- triclinic C22H16Ag4N14O12 in No. 2: r2SCAN+rVV10 electrons per atom (filled shells, N 2p) 3.5, band centre from the valence band top (filled shells, N 2p) -5.35 eV, electrons per atom (filled shells, H 1s) 0.6, band centre from the valence band top (filled shells, H 1s) -7.00 eV
- Y2GaAl2 in C2/m: r²SCAN electrons per atom (filled shells, Y 4d) 2.1, band centre from the Fermi level (filled shells, Y 4d) -1.78 eV, electrons per atom (filled shells, Ga 4s) 1.0, band centre from the Fermi level (filled shells, Ga 4s) -7.08 eV, electrons per atom (filled shells, Ga 4p) 2.4, band centre from the Fermi level (filled shells, Ga 4p) -2.95 eV
- monoclinic CrNb4C2S4 in No. 10: r²SCAN electrons per atom (filled shells, Cr 3d) 4.8, band centre from the Fermi level (filled shells, Cr 3d) -3.03 eV, electrons per atom (filled shells, Nb 4d) 4.0, electrons per atom (filled shells, C 2p) 3.2, band centre from the Fermi level (filled shells, C 2p) -4.72 eV, electrons per atom (filled shells, S 3p) 4.6
- monoclinic Fr3Fe2Br8 in No. 8: r2SCAN+U+rVV10 electrons per atom (filled shells, Fe 3d) 6.1, band centre from the valence band top (filled shells, Fe 3d) -5.33 eV, electrons per atom (filled shells, Br 4p) 5.6, band centre from the valence band top (filled shells, Br 4p) -2.55 eV
- orthorhombic LaRh3Sb in No. 63: r²SCAN electrons per atom (filled shells, La 5d) 2.1, band centre from the Fermi level (filled shells, La 5d) -2.57 eV, electrons per atom (filled shells, La 4f) 0.2, band centre from the Fermi level (filled shells, La 4f) -1.75 eV, electrons per atom (filled shells, Rh 4d) 8.4, band centre from the Fermi level (filled shells, Rh 4d) -2.47 eV
- cubic CrRhGa2 in No. 225: r²SCAN electrons per atom (filled shells, Ga 4p) 2.2, band centre from the Fermi level (filled shells, Ga 4p) -4.51 eV
- rhombohedral SrMg2In4Al in No. 166: r²SCAN electrons per atom (filled shells, In 5s) 1.4, band centre from the Fermi level (filled shells, In 5s) -5.15 eV, electrons per atom (filled shells, In 5p) 2.5, band centre from the Fermi level (filled shells, In 5p) -2.70 eV, electrons per atom (filled shells, Al 3p) 2.0, band centre from the Fermi level (filled shells, Al 3p) -4.24 eV
- hexagonal Y2ZnC in No. 194: r²SCAN electrons per atom (filled shells, Y 4d) 2.0, electrons per atom (filled shells, Zn 3d) 10, band centre from the Fermi level (filled shells, Zn 3d) -7.18 eV, electrons per atom (filled shells, C 2p) 3.4, band centre from the Fermi level (filled shells, C 2p) -1.73 eV
- trigonal Rb6Hg3F14 in No. 143: r²SCAN electrons per atom (filled shells, Rb 4p) 6.0, band centre from the valence band top (filled shells, Rb 4p) -7.37 eV, electrons per atom (filled shells, Hg 5d) 9.7, band centre from the valence band top (filled shells, Hg 5d) -4.24 eV, electrons per atom (filled shells, F 2p) 5.7, band centre from the valence band top (filled shells, F 2p) -1.62 eV
- trigonal CsMnAcBr6 in No. 163: r2SCAN+U+rVV10 electrons per atom (filled shells, Cs 5p) 6.0, band centre from the valence band top (filled shells, Cs 5p) -6.72 eV, electrons per atom (filled shells, Mn 3d) 5.2, band centre from the valence band top (filled shells, Mn 3d) -2.94 eV, electrons per atom (filled shells, Ac 6d) 1.6, electrons per atom (filled shells, Ac 5f) 0.4
- hexagonal YMgAg in No. 189: r²SCAN electrons per atom (filled shells, Y 4d) 2.3, band centre from the Fermi level (filled shells, Y 4d) -1.53 eV, electrons per atom (filled shells, Ag 4d) 9.8, band centre from the Fermi level (filled shells, Ag 4d) -5.34 eV
- tetragonal CaIrGa5 in No. 123: r²SCAN electrons per atom (filled shells, Ir 5d) 8.1, band centre from the Fermi level (filled shells, Ir 5d) -3.24 eV, electrons per atom (filled shells, Ga 4s) 1.2, band centre from the Fermi level (filled shells, Ga 4s) -6.31 eV, electrons per atom (filled shells, Ga 4p) 2.1, band centre from the Fermi level (filled shells, Ga 4p) -3.44 eV
- monoclinic In7Ga2Bi2 in No. 12: r²SCAN electrons per atom (filled shells, Ga 4p) 1.8, electrons per atom (filled shells, Bi 6s) 1.8, band centre from the Fermi level (filled shells, Bi 6s) -10.67 eV, electrons per atom (filled shells, Bi 6p) 2.9, band centre from the Fermi level (filled shells, Bi 6p) -2.91 eV
- TiPt3Zn2 in P4/mmm: r²SCAN electrons per atom (filled shells, Ti 3d) 2.8, band centre from the Fermi level (filled shells, Ti 3d) -2.48 eV, electrons per atom (filled shells, Pt 5d) 9.2, band centre from the Fermi level (filled shells, Pt 5d) -3.84 eV, electrons per atom (filled shells, Zn 3d) 10, band centre from the Fermi level (filled shells, Zn 3d) -7.59 eV
- tetragonal Pt2MnIn in No. 139: r²SCAN electrons per atom (filled shells, Pt 5d) 9.1, band centre from the Fermi level (filled shells, Pt 5d) -3.71 eV, electrons per atom (filled shells, Mn 3d) 5.5, band centre from the Fermi level (filled shells, Mn 3d) -3.29 eV, electrons per atom (filled shells, In 5s) 1.2, band centre from the Fermi level (filled shells, In 5s) -7.02 eV
- monoclinic Pd8Cu2Sb in No. 12: r²SCAN electrons per atom (filled shells, Pd 4d) 9.4, band centre from the Fermi level (filled shells, Pd 4d) -2.62 eV, electrons per atom (filled shells, Cu 3d) 9.8, band centre from the Fermi level (filled shells, Cu 3d) -2.03 eV, electrons per atom (filled shells, Sb 5s) 1.5, band centre from the Fermi level (filled shells, Sb 5s) -10.40 eV